DFT results

polar orthorhombic HfO2 (space group 29) with cation-site Mg at 3.12% and compensating O vacancies on 1.56% of the O sublattice, at zero stress, one Hf31MgO63 SQS realization, spatially uniform switching, roles of polar and spacer layers exchanged; LDA (remark: not checked against measurements; another path to the same state is lower); polarization switching barrier 139.9 meV per formula unit
gas-phase reaction WCl(NMe2)5 → W(NMe2)5 + Cl; ωB97M(2)//PBE0-D3(BJ) (remark: the functionals disagree widely); reaction enthalpy for bond cleavage at 298 K 362.0 kJ/mol